DFT results

Crystal  Symmetry  System  Method  Remark  Result
BaCrS2  P4/nmm  neutral S vacancy, site 2a at 0.75 0.25 0, S-rich  r2SCAN  -  defect formation energy without geometry optimisation 3.85 eV; ΔM_tot 1.9 Bohr magnetons
AgMo₃O₆(PO₄)₂ (10-1)  P2₁/m, No. 11  O termination above MoO₃  r2SCAN+U  -  surface energy per unit area 0.47 J m⁻²
cadmium diphosphate (010)  P-1, No. 2  half a layer of O termination above O, from the bulk band edges  r2SCAN  -  electron affinity (EA) 4.41 eV
CaSi2B2O8  P-1  (100) surface, ending in O over SiO, from the bulk band edges  HSE06  -  electron affinity (EA) 0.92 eV
HgCdS₂  Pna2₁, No. 33  La-on-Hg substitution, optimal growth conditions for forming the defect  r2SCAN+rVV10 with HSE06 band edges  -  energy of formation for net charge +1 with the electron chemical potential at the VBM 0.10 eV; energy of formation for net charge 0 with the electron chemical potential at the VBM 1.41 eV
silver indium disulfide  Pna2₁, No. 33  S-on-In antisite, optimal growth conditions for forming the defect  r2SCAN with HSE06 band edges  further charges may be stable  midgap formation energy 2.11 eV
Cu3Ga3Te4Se2  C2  F on Te's site, site 4c at 0.08 0.75 0.09  HSE06  -  transition level (1+/1−) above E_v 0.63 eV; transition level (1+/1−) below E_c 0.68 eV
Mg₂SiSe₄  Pnma, No. 62  Li-on-Mg substitution, 4c site (0.23, 0.25, 0.49), most favorable growth conditions for this defect  r2SCAN with HSE06 band edges  further charges may be stable  energy of formation for net charge 0 with the electron chemical potential at the VBM 0.87 eV; energy of formation for net charge -1 with the electron chemical potential at the VBM 1.28 eV
UPb (001)  I4₁/amd, No. 141  UPb termination above UPb  r2SCAN  -  surface energy per unit area 0.67 J m⁻²
NbIrGe (100)  Pnma, No. 62  Nb termination above Ir  r2SCAN  -  surface relaxation Δz of the outer Nb atoms (relative to the slab center, outward positive) -0.58 angstrom
TmCo₂B₂C (001)  I4/mmm, No. 139  B termination above 2 Co  r2SCAN  -  E_vac − E_F 5.48 eV
In₆WO₁₂  R-3, No. 148  Sn-on-In substitution, optimal growth conditions for forming the defect  r2SCAN with HSE06 band edges  further charges may be stable  energy of formation for net charge +1 with the electron chemical potential at the VBM -2.92 eV; energy of formation for net charge 0 with the electron chemical potential at the VBM 0.54 eV; energy of formation for net charge -1 with the electron chemical potential at the VBM 5.05 eV
GaAl4P5  Imm2  P on Ga's site  r2SCAN with HSE06 band edges  -  no. of unpaired electrons for defect charge +2 0.00; no. of unpaired electrons for defect charge +1 1; no. of unpaired electrons for defect charge 0 0.00; no. of unpaired electrons for defect charge -1 1
LiHo3Ge2O8F2  C2/c  Cl on O's site, site 8f at 0.16 0.43 0.37  r2SCAN with HSE06 band edges  -  PL FWHM (300 K, hole capture, initial charge -1) 0.76 eV
SbAsTe₃ (100)  C2/m, No. 12  Te termination above AsTe, from the bulk band edges  r2SCAN+rVV10  -  electron affinity (EA) 4.47 eV
Rb2NaAl6F21  C2  self-trapped hole  r2SCAN  By its imaginary polar vibration the perfect crystal would distort at 0 K, and these numbers are for the undistorted form  stabilisation energy of the self-trapped state 1.97 eV; trap level above the valence band edge 4.69 eV; strain energy of the distorted lattice 2.72 eV; activation energy for hopping 0.89 eV